Calculated properties

V$_2$B$_3$ (#63), T/K = 300 by r2SCAN → cutoff frequency for 50% of the phonon heat transport 141 cm-1, cutoff frequency for 90% of the phonon heat transport 232 cm-1
holmium thiophosphate (#142), T/K = 600 by r2SCAN → cutoff frequency for 50% of the phonon heat transport 29 cm-1, cutoff frequency for 90% of the phonon heat transport 64 cm-1
PtFe$_2$Ba$_3$O$_9$ (#186), T/K = 600 by r2SCAN+U → cutoff frequency for 50% of the phonon heat transport 58 cm-1, cutoff frequency for 90% of the phonon heat transport 189 cm-1
AlBaGeH (#156), T/K = 600 by r2SCAN → cutoff frequency for 50% of the phonon heat transport 63 cm-1, cutoff frequency for 90% of the phonon heat transport 129 cm-1
NiVO4 (C2/m), at 600 K by r2SCAN+U → cutoff frequency for 50% of the phonon heat transport 78 cm-1, cutoff frequency for 90% of the phonon heat transport 294 cm-1
Sr3LaP3 (P213), at 300 K by r2SCAN+rVV10 → cutoff frequency for 50% of the phonon heat transport 43 cm-1, cutoff frequency for 90% of the phonon heat transport 109 cm-1
YCu3S3 (P-31m), at 300 K by r2SCAN → cutoff frequency for 50% of the phonon heat transport 42 cm-1, cutoff frequency for 90% of the phonon heat transport 83 cm-1
double perovskite Ca₂LuNbO₆, calculated at 600 K by r2SCAN → cutoff frequency for 50% of the phonon heat transport 60 cm-1, cutoff frequency for 90% of the phonon heat transport 258 cm-1